Simulation summary

HfZrS<sub>3</sub>Se (P3m1), Cl substituting for S (site 3 of 3), 1 in every 12 substituted by PBE+D3(BJ) (remark: doubtful) -> net spin magnetic moment per cell 0.078 μB, max. atomic spin moment m<sub>s</sub> 0.011 μB
InGaS<sub>3</sub> (R3c), Pb substituting for Ga, 1 in every 8 substituted by r²SCAN (remark: doubtful) -> net spin magnetic moment per cell 0.488 μB, max. atomic spin moment m<sub>s</sub> 0.059 μB
Ge<sub>3</sub>Si<sub>3</sub>N<sub>8</sub> (R3), Sb substituting for Ge, 1 in every 6 substituted by PBE+D3 (remark: doubtful) -> net spin magnetic moment per cell 0.999 μB
K2SbNbO6 (Amm2), N substituting for O (next to 2 Nb), 16.7% N by r²SCAN -> net spin magnetic moment per cell 1 μB, max. atomic spin moment m<sub>s</sub> 0.606 μB
Al<sub>2</sub>SbAs (P-4m2), neutral interstitial Li, 32 atoms/cell by r2SCAN+D3(BJ)-ATM (remark: doubtful) -> net spin magnetic moment per cell 0.222 μB, max. atomic spin moment m<sub>s</sub> 0.004 μB
TiSiO<sub>4</sub> (F-43m), Sb substituting for Si, 1 in every 4 substituted by GGA-PBEsol -> net spin magnetic moment per cell 1 μB, max. atomic spin moment m<sub>s</sub> 0.208 μB
β-InSe (P63/mmc), neutral In-on-Se antisite, 32-atom cell by HSE (remark: doubtful) -> net spin magnetic moment per cell 1 μB
KMnO2 (Pnma), neutral K vacancy, 32-atom cell by rSCAN -> net spin magnetic moment per cell 1 μB, max. atomic spin moment m<sub>s</sub> 3.624 μB